Simulation summary

- 4H-SiC (P6₃mc, #186), phosphorus at the carbon position next to vanadium at the silicon position, charge-state-specific ground-state geometry: DD-r2SCAN (remark: not checked against measurements) lowest principal value of the elastic dipole (positive if it expands the crystal) (charge 0) 13.4 eV, middle principal value of the elastic dipole (positive if it expands the crystal) (charge 0) 26.9 eV, highest principal value of the elastic dipole (positive if it expands the crystal) (charge 0) 26.9 eV
- bixbyite In2O3 (Ia-3), Ga on In's site next to W on In's site, in its lowest form at each charge: HSE06 (remark: not checked against measurements) lowest principal value of the elastic dipole (positive if it expands the crystal) (charge +3, Fermi level at the valence band top) -8.5 eV, middle principal value of the elastic dipole (positive if it expands the crystal) (charge +3, Fermi level at the valence band top) -7.7 eV, highest principal value of the elastic dipole (positive if it expands the crystal) (charge +3, Fermi level at the valence band top) -6.6 eV
- wurtzite AlN (P6₃mc, #186), germanium at the aluminum position next to germanium at the aluminum position, charge-state-specific ground-state geometry: r²SCAN (remark: not checked against measurements) lowest principal value of the elastic dipole (positive if it expands the crystal) (charge 0) 6.7 eV, middle principal value of the elastic dipole (positive if it expands the crystal) (charge 0) 8.0 eV, highest principal value of the elastic dipole (positive if it expands the crystal) (charge 0) 19.8 eV
- BN (F4̄3m, #216), phosphorus interstitial, in the lowest-lying minimum on its diffusion path: HSE06 (remark: a rival form or path lies close; not checked against measurements) lowest principal value of the elastic dipole (positive if it expands the crystal) (charge +1, Fermi level at the valence band top) 22.3 eV, middle principal value of the elastic dipole (positive if it expands the crystal) (charge +1, Fermi level at the valence band top) 36.8 eV, highest principal value of the elastic dipole (positive if it expands the crystal) (charge +1, Fermi level at the valence band top) 65.1 eV
- anatase TiO₂, hafnium interstitial, in the lowest-lying minimum on its diffusion path: GGA-PBEsol (remark: not checked against measurements) lowest principal value of the elastic dipole (positive if it expands the crystal) (charge +4, Fermi level at the valence band top) 25.2 eV, middle principal value of the elastic dipole (positive if it expands the crystal) (charge +4, Fermi level at the valence band top) 35.1 eV, highest principal value of the elastic dipole (positive if it expands the crystal) (charge +4, Fermi level at the valence band top) 36.7 eV
- cuprite Cu₂O, magnesium at the copper position next to an oxygen vacancy defect, charge-state-specific ground-state geometry: DD-r2SCAN (remark: not checked against measurements) lowest principal value of the elastic dipole (positive if it expands the crystal) (charge -1, Fermi level at the valence band top) -27.8 eV, middle principal value of the elastic dipole (positive if it expands the crystal) (charge -1, Fermi level at the valence band top) -21.8 eV, highest principal value of the elastic dipole (positive if it expands the crystal) (charge -1, Fermi level at the valence band top) -16.9 eV
- ZrSiO₄ (I4₁/amd, #141), yttrium at the zirconium position next to an oxygen vacancy defect, charge-state-specific ground-state geometry: DD-r2SCAN (remark: not checked against measurements) lowest principal value of the elastic dipole (positive if it expands the crystal) (charge -1, Fermi level at the valence band top) 2.9 eV, middle principal value of the elastic dipole (positive if it expands the crystal) (charge -1, Fermi level at the valence band top) 7.8 eV, highest principal value of the elastic dipole (positive if it expands the crystal) (charge -1, Fermi level at the valence band top) 8.5 eV
- wurtzite ZnO (P6₃mc, #186), silver at the zinc position, charge-state-specific ground-state geometry: r²SCAN (remark: a doubtful electronic state; not checked against measurements) lowest principal value of the elastic dipole (positive if it expands the crystal) (charge +1, Fermi level at the valence band top) 6.1 eV, middle principal value of the elastic dipole (positive if it expands the crystal) (charge +1, Fermi level at the valence band top) 6.1 eV, highest principal value of the elastic dipole (positive if it expands the crystal) (charge +1, Fermi level at the valence band top) 7.5 eV
- zinc-blende InP (F-43m), Be on In's site next to P on In's site, in its lowest form at each charge: HSE06 lowest principal value of the elastic dipole (positive if it expands the crystal) (charge -1, Fermi level at the valence band top) -20.8 eV, middle principal value of the elastic dipole (positive if it expands the crystal) (charge -1, Fermi level at the valence band top) -19.8 eV, highest principal value of the elastic dipole (positive if it expands the crystal) (charge -1, Fermi level at the valence band top) -2.9 eV
- bixbyite Y₂O₃, fluorine at the oxygen position next to silicon at the yttrium position, charge-state-specific ground-state geometry: r²SCAN (remark: the supercell may bias an open shell's anisotropy; not checked against measurements) lowest principal value of the elastic dipole (positive if it expands the crystal) (charge -1, Fermi level at the valence band top) -0.7 eV, middle principal value of the elastic dipole (positive if it expands the crystal) (charge -1, Fermi level at the valence band top) 6.3 eV, highest principal value of the elastic dipole (positive if it expands the crystal) (charge -1, Fermi level at the valence band top) 10.6 eV
- wurtzite GaN, manganese at the gallium position next to a hydrogen interstitial, charge-state-specific ground-state geometry: HSE06 (remark: the pair may not be bound; not checked against measurements) lowest principal value of the elastic dipole (positive if it expands the crystal) (charge +2, Fermi level at the valence band top) 8.5 eV, middle principal value of the elastic dipole (positive if it expands the crystal) (charge +2, Fermi level at the valence band top) 8.5 eV, highest principal value of the elastic dipole (positive if it expands the crystal) (charge +2, Fermi level at the valence band top) 11.3 eV
- zinc-blende AlAs (F4̄3m, #216), oxygen at the arsenic position next to silicon at the aluminum position, charge-state-specific ground-state geometry: HSE06 (remark: the pair may not be bound; not checked against measurements) lowest principal value of the elastic dipole (positive if it expands the crystal) (charge +2, Fermi level at the valence band top) -11.0 eV, middle principal value of the elastic dipole (positive if it expands the crystal) (charge +2, Fermi level at the valence band top) 0.2 eV, highest principal value of the elastic dipole (positive if it expands the crystal) (charge +2, Fermi level at the valence band top) 1.0 eV
- monoclinic HfO₂ (P2₁/c, #14), indium at the hafnium position next to a hydrogen interstitial, charge-state-specific ground-state geometry: DD-r2SCAN (remark: not checked against measurements) lowest principal value of the elastic dipole (positive if it expands the crystal) (charge 0) 2.2 eV, middle principal value of the elastic dipole (positive if it expands the crystal) (charge 0) 5.0 eV, highest principal value of the elastic dipole (positive if it expands the crystal) (charge 0) 8.3 eV
- alpha-Al2O3 (R-3c), Ca on Al's site next to Zr on Al's site, in its lowest form at each charge: DD-r2SCAN (remark: the supercell may bias an open shell's anisotropy; not checked against measurements) lowest principal value of the elastic dipole (positive if it expands the crystal) (charge -1, Fermi level at the valence band top) 26.2 eV, middle principal value of the elastic dipole (positive if it expands the crystal) (charge -1, Fermi level at the valence band top) 52.8 eV, highest principal value of the elastic dipole (positive if it expands the crystal) (charge -1, Fermi level at the valence band top) 52.8 eV
- monoclinic ZrO₂ (P2₁/c, #14), iron interstitial, in the lowest-lying minimum on its diffusion path: GGA-PBEsol (remark: a rival form or path lies close; the supercell may bias an open shell's anisotropy; not checked against measurements) lowest principal value of the elastic dipole (positive if it expands the crystal) (charge +3, Fermi level at the valence band top) 1.1 eV, middle principal value of the elastic dipole (positive if it expands the crystal) (charge +3, Fermi level at the valence band top) 6.4 eV, highest principal value of the elastic dipole (positive if it expands the crystal) (charge +3, Fermi level at the valence band top) 15.3 eV
- ordered Hf₀.₅Zr₀.₅O₂ (Pc, #7), fluorine at the oxygen position next to tantalum at the hafnium position, chemically ordered alloy, most stable configuration at every charge state: r²SCAN (remark: not checked against measurements) lowest principal value of the elastic dipole (positive if it expands the crystal) (charge -2, Fermi level at the valence band top) -6.0 eV, middle principal value of the elastic dipole (positive if it expands the crystal) (charge -2, Fermi level at the valence band top) 6.0 eV, highest principal value of the elastic dipole (positive if it expands the crystal) (charge -2, Fermi level at the valence band top) 15.9 eV
- rhombohedral LaAlO3 (R-3c), Ca on La's site, in its lowest form at each charge: HSEsol (remark: rough, as the host's stress is far from linear; not checked against measurements) lowest principal value of the elastic dipole (positive if it expands the crystal) (charge -1, Fermi level at the valence band top) -2.6 eV, middle principal value of the elastic dipole (positive if it expands the crystal) (charge -1, Fermi level at the valence band top) -2.6 eV, highest principal value of the elastic dipole (positive if it expands the crystal) (charge -1, Fermi level at the valence band top) -2.0 eV
- diamond cubic Si (Fd3̄m, #227), sulfur at a substitutional site next to a nickel interstitial, charge-state-specific ground-state geometry: r²SCAN lowest principal value of the elastic dipole (positive if it expands the crystal) (charge +2, Fermi level at the valence band top) 1.7 eV, middle principal value of the elastic dipole (positive if it expands the crystal) (charge +2, Fermi level at the valence band top) 3.8 eV, highest principal value of the elastic dipole (positive if it expands the crystal) (charge +2, Fermi level at the valence band top) 7.4 eV
- Ge-I, arsenic at a substitutional site next to arsenic at a substitutional site, charge-state-specific ground-state geometry: DD-r2SCAN (remark: the pair may not be bound) lowest principal value of the elastic dipole (positive if it expands the crystal) (charge +1, Fermi level at the valence band top) 0.7 eV, middle principal value of the elastic dipole (positive if it expands the crystal) (charge +1, Fermi level at the valence band top) 0.7 eV, highest principal value of the elastic dipole (positive if it expands the crystal) (charge +1, Fermi level at the valence band top) 9.7 eV
- diamond (C), aluminum at a substitutional site next to magnesium at a substitutional site, charge-state-specific ground-state geometry: r²SCAN lowest principal value of the elastic dipole (positive if it expands the crystal) (charge +1, Fermi level at the valence band top) 33.3 eV, middle principal value of the elastic dipole (positive if it expands the crystal) (charge +1, Fermi level at the valence band top) 55.5 eV, highest principal value of the elastic dipole (positive if it expands the crystal) (charge +1, Fermi level at the valence band top) 55.5 eV
- HfSiO4 (I41/amd), P on Si's site next to Y on Hf's site, in its lowest form at each charge: DD-r2SCAN (remark: not checked against measurements) lowest principal value of the elastic dipole (positive if it expands the crystal) (charge 0) 6.0 eV, middle principal value of the elastic dipole (positive if it expands the crystal) (charge 0) 11.4 eV, highest principal value of the elastic dipole (positive if it expands the crystal) (charge 0) 11.5 eV
- zinc-blende GaAs, silicon at the arsenic position next to an arsenic vacancy defect, charge-state-specific ground-state geometry: DD-r2SCAN lowest principal value of the elastic dipole (positive if it expands the crystal) (charge 0) -11.2 eV, middle principal value of the elastic dipole (positive if it expands the crystal) (charge 0) -1.9 eV, highest principal value of the elastic dipole (positive if it expands the crystal) (charge 0) -0.1 eV
- β-Ga₂O₃, calcium at the gallium position next to titanium at the gallium position, charge-state-specific ground-state geometry: HSE06 (remark: the supercell may bias an open shell's anisotropy; not checked against measurements) lowest principal value of the elastic dipole (positive if it expands the crystal) (charge +1, Fermi level at the valence band top) 12.3 eV, middle principal value of the elastic dipole (positive if it expands the crystal) (charge +1, Fermi level at the valence band top) 16.9 eV, highest principal value of the elastic dipole (positive if it expands the crystal) (charge +1, Fermi level at the valence band top) 19.0 eV
- zinc-blende ZnTe, nitrogen at the tellurium position next to a hydrogen interstitial, charge-state-specific ground-state geometry: DD-r2SCAN (remark: not checked against measurements) lowest principal value of the elastic dipole (positive if it expands the crystal) (charge 0) -9.4 eV, middle principal value of the elastic dipole (positive if it expands the crystal) (charge 0) -9.4 eV, highest principal value of the elastic dipole (positive if it expands the crystal) (charge 0) -2.2 eV